Calculated properties

With PET-OMat-S (machine-learned potential), we obtain for LiCdSeH (space group R-3m) a C44 of 11.37 GPa, a Poisson's ratio from the Hill-averaged bulk and shear moduli of 0.347, a longitudinal wave speed c_L in a polycrystal of 2.944 km/s, an isotropic aggregate V_S of 1.424 km/s and a Debye temperature (elastic) of 177.3 K. When MnSi (B20, P213) is measured, the Debye temperature is 660 K (from elastic constants). With PBEsol, we obtain for MnSi (space group #221) a C44 of 140.5 GPa, a Poisson's ratio from the Hill-averaged bulk and shear moduli of 0.290, a longitudinal wave speed c_L in a polycrystal of 7.933 km/s, an isotropic aggregate V_S of 4.313 km/s and a Debye temperature (elastic) of 652.3 K. Calculations on Zn2GeSiN4 (space group I-42m) with PET-OMat-S (machine-learned potential) yield a C44 of 131.6 GPa, a Poisson's ratio from the Hill-averaged bulk and shear moduli of 0.255, a longitudinal wave speed c_L in a polycrystal of 7.681 km/s, an isotropic aggregate V_S of 4.407 km/s and a Debye temperature (elastic) of 654.3 K. With MACE-MPA-0 (machine-learned potential), we obtain for MoRuGe (space group P-6m2) a C44 of 45.67 GPa, a Poisson's ratio from the Hill-averaged bulk and shear moduli of 0.403, a longitudinal wave speed c_L in a polycrystal of 6.181 km/s, an isotropic aggregate V_S of 2.490 km/s and a Debye temperature (elastic) of 342.5 K. With PET-OMat-S (machine-learned potential), we obtain for MgAg2HfSe4 (space group I-4) a C44 of 14.52 GPa, a Poisson's ratio from the Hill-averaged bulk and shear moduli of 0.384, a longitudinal wave speed c_L in a polycrystal of 3.327 km/s, an isotropic aggregate V_S of 1.444 km/s and a Debye temperature (elastic) of 160.2 K. With PET-OMat-S (machine-learned potential), we obtain for C4Cr2NbTa (space group #166) a C44 of 164.4 GPa, a Poisson's ratio from the Hill-averaged bulk and shear moduli of 0.243, a longitudinal wave speed c_L in a polycrystal of 6.960 km/s, an isotropic aggregate V_S of 4.055 km/s and a Debye temperature (elastic) of 619.6 K. With vdW-DF2, we obtain for CuLiO4Sr2 (space group #123) a C44 of 41.09 GPa, a Poisson's ratio from the Hill-averaged bulk and shear moduli of 0.285, a longitudinal wave speed c_L in a polycrystal of 5.693 km/s, an isotropic aggregate V_S of 3.120 km/s and a Debye temperature (elastic) of 428.2 K. Calculations on CuNiSiSr (space group #160) with SevenNet-l3i5 (machine-learned potential) yield a C44 of 15.75 GPa, a Poisson's ratio from the Hill-averaged bulk and shear moduli of 0.311, a longitudinal wave speed c_L in a polycrystal of 4.413 km/s, an isotropic aggregate V_S of 2.309 km/s and a Debye temperature (elastic) of 287.9 K. With SevenNet-0 (machine-learned potential), we obtain for Au5Co4 (space group #139) a C44 of 44.03 GPa, a Poisson's ratio from the Hill-averaged bulk and shear moduli of 0.396, a longitudinal wave speed c_L in a polycrystal of 3.149 km/s, an isotropic aggregate V_S of 1.307 km/s and a Debye temperature (elastic) of 177.1 K. With MACE-MPA-0 (machine-learned potential), we obtain for CdCl3Na (space group #148) a C44 of 8.57 GPa, a Poisson's ratio from the Hill-averaged bulk and shear moduli of 0.333, a longitudinal wave speed c_L in a polycrystal of 3.423 km/s, an isotropic aggregate V_S of 1.715 km/s and a Debye temperature (elastic) of 193.6 K. Calculations on Co2LiSi (space group #225) with r2SCAN yield a C44 of 145.9 GPa, a Poisson's ratio from the Hill-averaged bulk and shear moduli of 0.214, a longitudinal wave speed c_L in a polycrystal of 7.627 km/s, an isotropic aggregate V_S of 4.599 km/s and a Debye temperature (elastic) of 705.4 K. Calculations on AsGa6P2Sb3 (space group #156) with PET-MAD-S 1.6 (machine-learned potential) yield a C44 of 33.04 GPa, a Poisson's ratio from the Hill-averaged bulk and shear moduli of 0.246, a Vickers hardness predicted by an empirical model of 5.476 GPa, a longitudinal wave speed c_L in a polycrystal of 4.583 km/s, an isotropic aggregate V_S of 2.661 km/s and a Debye temperature (elastic) of 301.2 K. Calculations on Au2Ca3Sb4Zn2 (space group #164) with PET-MAD-S 1.6 (machine-learned potential) yield a C44 of 16.20 GPa, a Poisson's ratio from the Hill-averaged bulk and shear moduli of 0.304, a longitudinal wave speed c_L in a polycrystal of 3.498 km/s, an isotropic aggregate V_S of 1.857 km/s and a Debye temperature (elastic) of 208.9 K. With HISS, we obtain for Rb3MnCl5 (space group I4/mcm) a C44 of 10.07 GPa, a largest atomic spin magnetic moment of 4.501 Bohr magnetons, a Poisson's ratio from the Hill-averaged bulk and shear moduli of 0.259, a longitudinal wave speed c_L in a polycrystal of 2.832 km/s, an isotropic aggregate V_S of 1.615 km/s and a Debye temperature (elastic) of 168.7 K. With MACE-MPA-0 (machine-learned potential), we obtain for Mn7N2Ni (space group #123) a C44 of 96.36 GPa, a Poisson's ratio from the Hill-averaged bulk and shear moduli of 0.212, a longitudinal wave speed c_L in a polycrystal of 6.163 km/s, an isotropic aggregate V_S of 3.726 km/s and a Debye temperature (elastic) of 560.5 K. With HSE06, we obtain for CoZnZr2 (space group #123) (remark: not the ground state; doubtful) a C44 of -10.47 GPa. With PET-OMat-S (machine-learned potential), we obtain for CdHg2Se5Zn2 (space group #160) a C44 of 16.36 GPa, a Poisson's ratio from the Hill-averaged bulk and shear moduli of 0.330, a longitudinal wave speed c_L in a polycrystal of 3.358 km/s, an isotropic aggregate V_S of 1.693 km/s and a Debye temperature (elastic) of 186.8 K. Calculations on Pb2Po2S3Sb2 (space group #164) with rVV10 yield a C44 of 24.35 GPa and a Poisson's ratio from the Hill-averaged bulk and shear moduli of 0.280. Calculations on AgO2Rb5Se (space group #123) with MACE-MPA-0 (machine-learned potential) yield a C44 of 5.79 GPa, a Poisson's ratio from the Hill-averaged bulk and shear moduli of 0.302, a longitudinal wave speed c_L in a polycrystal of 3.057 km/s, an isotropic aggregate V_S of 1.629 km/s and a Debye temperature (elastic) of 168.7 K. With MACE-MPA-0 (machine-learned potential), we obtain for Mn4C2PSe (space group P-6m2) a C44 of 45.37 GPa, a Poisson's ratio from the Hill-averaged bulk and shear moduli of 0.282, a longitudinal wave speed c_L in a polycrystal of 4.734 km/s, an isotropic aggregate V_S of 2.607 km/s and a Debye temperature (elastic) of 388.6 K. With r2SCAN, we obtain for Cs2F6Ir (space group #164) a C44 of 11.68 GPa, a largest atomic spin magnetic moment of 0.608 Bohr magnetons, a Poisson's ratio from the Hill-averaged bulk and shear moduli of 0.308, a longitudinal wave speed c_L in a polycrystal of 2.680 km/s, an isotropic aggregate V_S of 1.412 km/s and a Debye temperature (elastic) of 177.1 K. With PBEsol, we obtain for Ta2Ni (space group I4/mmm) a C44 of 65.30 GPa. With MACE-MPA-0 (machine-learned potential), we obtain for CoPd12Sn3 (space group #123) a C44 of 72.45 GPa, a Poisson's ratio from the Hill-averaged bulk and shear moduli of 0.333, a longitudinal wave speed c_L in a polycrystal of 4.517 km/s, an isotropic aggregate V_S of 2.261 km/s and a Debye temperature (elastic) of 298.8 K. With PET-OMAD-S (machine-learned potential), we obtain for Al5Rh4Ti (space group #123) a C44 of 109.9 GPa, a Poisson's ratio from the Hill-averaged bulk and shear moduli of 0.266, a longitudinal wave speed c_L in a polycrystal of 6.294 km/s, an isotropic aggregate V_S of 3.553 km/s and a Debye temperature (elastic) of 491.8 K. With PET-OMat-S+D3(BJ) (machine-learned potential), we obtain for GeO4Ti (space group #141) (on the lattice of ZrGeO4) a C44 of 12.65 GPa, a Poisson's ratio from the Hill-averaged bulk and shear moduli of 0.366, a longitudinal wave speed c_L in a polycrystal of 5.926 km/s, an isotropic aggregate V_S of 2.723 km/s and a Debye temperature (elastic) of 400.1 K. With r2SCAN, we obtain for Ga2Lu3RuZn3 (space group #189) a C44 of 60.97 GPa and a longitudinal wave speed c_L in a polycrystal of 3.860 km/s. Calculations on CrPt6Sb (space group #123) with MACE-MPA-0 (machine-learned potential) yield a C44 of 42.96 GPa, a Poisson's ratio from the Hill-averaged bulk and shear moduli of 0.396, a longitudinal wave speed c_L in a polycrystal of 3.896 km/s, an isotropic aggregate V_S of 1.620 km/s and a Debye temperature (elastic) of 216.2 K. Calculations on ZnAl2GeO6 (space group R3) with SevenNet-l3i5+D3(BJ) (machine-learned potential) yield a C44 of 88.55 GPa, a Poisson's ratio from the Hill-averaged bulk and shear moduli of 0.282, a longitudinal wave speed c_L in a polycrystal of 8.193 km/s, an isotropic aggregate V_S of 4.516 km/s and a Debye temperature (elastic) of 713.8 K. Calculations on Al2CrMn (space group #123) with HSE06 (remark: doubtful) yield a C44 of 86.05 GPa, a Poisson's ratio from the Hill-averaged bulk and shear moduli of -0.024, a longitudinal wave speed c_L in a polycrystal of 5.362 km/s, an isotropic aggregate V_S of 3.835 km/s and a Debye temperature (elastic) of 497.4 K. Calculations on In3Ga2P4As (space group I-4m2) with GFN1-xTB (tight binding) yield a C44 of 29.60 GPa, a Poisson's ratio from the Hill-averaged bulk and shear moduli of 0.329, a Vickers hardness predicted by an empirical model of 3.992 GPa, a longitudinal wave speed c_L in a polycrystal of 4.754 km/s, an isotropic aggregate V_S of 2.402 km/s and a Debye temperature (elastic) of 275.1 K. With PBEsol, we obtain for Br6CoSn (space group #148) a C44 of 23.30 GPa, a largest atomic spin magnetic moment of 2.275 Bohr magnetons, a Poisson's ratio from the Hill-averaged bulk and shear moduli of 0.228, a longitudinal wave speed c_L in a polycrystal of 3.107 km/s, an isotropic aggregate V_S of 1.844 km/s and a Debye temperature (elastic) of 204.2 K. Calculations on RbBiS2 (space group R3m) with PET-OMat-S (machine-learned potential) yield a C44 of 17.45 GPa, a Poisson's ratio from the Hill-averaged bulk and shear moduli of 0.272, a longitudinal wave speed c_L in a polycrystal of 3.510 km/s, an isotropic aggregate V_S of 1.966 km/s and a Debye temperature (elastic) of 210.7 K.